Calculated properties

With DFT (LDA), we obtain for tetragonal ordered SrHf$_{0.5}$Zr$_{0.5}$SO$_2$ (I4/m, no. 87) a mass per unit volume of 5.833 g cm⁻³, a mean nearest-neighbour distance of 2.307 Å, an a-axis lattice constant of 5.712 Å, a c of 9.998 Å, a mean bond length at the O site for 2-fold coordination of 2.068 Å and a mean bond length at the S site for 2-fold coordination of 2.500 Å.